First-principles data

FeCo10Ni in Pmm2 / DFT-LDA / magnetic moment 1.52 μB per atom